Simulation summary

4H-silicon carbide, (N_C + O_i) complex, 4H polytype, charge 0, spin 1/2, on the quasi-cubic site of C, about Cs symmetry, nucleus: C with 4 Si at 1.85 to 1.88 Å, 1.85 Å from the atom with the most spin, mean of 2 alike by PBEsol on HSE06 geometries (remark: this charge is never the stable one) => isotropic ¹³C hyperfine coupling constant 21.2 MHz, anisotropic ¹³C HFC A_aniso (A∥ = A_iso + 2A_aniso) 2.32 MHz, Voronoi atomic spin population ρ 0.037 electrons
interstitial H in amorphous Ga-Zn oxide (Ga:Zn = 1:5), 150-atom sample no. 3 by HSE06 (relaxed in HSE06) (remark: a learned potential made the glass; the activation energy is too high, to judge by measurements) => percolation threshold energy for long-range hopping above the most stable site, charge state +1 1.02 eV
a-InGaZnO (In:Ga:Zn = 2:1:3), Zn atom (bonded to 4 O; 3.91 Å from the defect) at an O vacancy (charge 0; the missing O was bonded to 1 In, 2 Ga and 1 Zn; nearest metals Ga at 1.5 Å, In at 1.9 Å, Zn at 2.0 Å, Ga at 2.4 Å and In at 3.2 Å) by DFT-r2SCAN (remark: not checked against measurements; a learned potential made the glass; with the core hole its sign may differ) => ΔEB(Zn 1s, initial state) with respect to the pristine-film Zn average 0.19 eV, initial-state contribution to the Zn 1s binding energy shift, referenced to the same atom with no defect present -0.13 eV
w-aluminum nitride, N_Al defect, charge +3, spin 1/2, about Cs symmetry, nucleus: N with 3 Al at 1.88 to 1.91 Å, with the most spin by DD-PBE0 on HSE06 geometries => isotropic ¹⁴N hfcc 23.4 MHz, dipolar hyperfine coupling T of ¹⁴N (A∥ = A_iso + 2T) 37.8 MHz, ¹⁴N NQCC 5.82 MHz, Voronoi atomic spin population ρ 0.839 electrons
isolated neutral Se–Sb atom pair, for the lowest-energy unrestricted determinant found by scalar-relativistic r2SCAN => net number of unpaired spins at a separation of 1.4 Å 1, net number of unpaired spins at a separation of 1.5 Å 1, net number of unpaired spins at a separation of 1.6 Å 1, net number of unpaired spins at a separation of 1.8 Å 1, net number of unpaired spins at a separation of 2 Å 1, net number of unpaired spins at a separation of 2.2 Å 1
tetragonal titanium trialuminide (I4/mmm), vacancy-assisted Sn migration, substituting for Al, as a complex with a vacant Al site by DFT-r2SCAN => net Bader charge of the Sn atom in the transition state -1.40 e, m_Sn at the TS 0.0 μB, relaxation volume ΔV_rel at the transition state 4.9 Å^3, d_min(Sn-Al) at the TS 2.77 Å, d_min(Sn-Ti) at the TS 2.84 Å
substitutional As at a top-layer Si site of the Si-terminated tetragonal WSi2(112) surface by RPBE on rescaled rev-vdW-DF2 geometries (remark: the same calculation in rev-vdW-DF2 missed its lab check on pure metals) => As-on-Si defect formation energy E_f (chemical potentials: gas-phase AsH3 − 3/2 H2 for As, elemental solid for Si) -0.94 eV, energy of the impurity at this site relative to the same kind of site 4.4 Å deep (negative means more stable here) -1.39 eV
polar orthorhombic (Pca21) ZrO2 with Y on 6.25% of the cation sites, Ga on 6.25% of the cation sites and compensating vacancies on 3.12% of the O sites, stress-free, one quasi-random Zr28Y2Ga2O62 cell, uniform polarization reversal with oxygen crossing the cation planes, through Pbcm by r2SCAN+rVV10 => average displacement of the anions with respect to the cations 0.845 Å, mean effective charge of an anion over its switching displacement -2.01 e